Calculated properties

Calculations on scission of surface-bound CH2CNC into surface-bound CH2C and CN on Ru(0001) with optB88-vdW//rev-vdW-DF2 (remark: not checked against measurements) yield a reaction energy (each species adsorbed separately) of -0.78 eV.

With RPBE//rev-vdW-DF2, we obtain for the conversion of adsorbed (CH3)3CN and adsorbed oxygen into adsorbed CH3C(CH2)(CH3)N and adsorbed OH on Mo(321) (remark: not checked against measurements) a reaction energy (each species adsorbed separately) of 0.39 eV.

Calculations on the reaction O-H* + APTES → O-Si(OEt)2(C3H8N)* + EtOH (APTES = (3-aminopropyl)triethoxysilane) on amorphous SiO2 with 4.1 OH/nm² (1.45 nm² surface unit cell) with rev-vdW-DF2//r2SCAN+rVV10 (remark: not checked against measurements; one patch of a glass that a learned potential made; the slab has a lower form) yield a reaction energy (from the separated reactants to the adsorbed products) of -1.16 eV, a reaction energy (from the separated reactants to the separated products) of -0.89 eV, a reaction energy (from the separated reactants to the separated products, with the surface annealed) of -1.05 eV and a desorption energy of the gaseous product of 0.27 eV.

Calculations on HF* + * → F* + H* on Si/Ti-terminated Ti5Si3(0001), with * a surface site with rev-vdW-DF2 (remark: not checked against measurements; the program warned about an electronic state) yield a reaction energy (each species adsorbed separately) of -3.40 eV.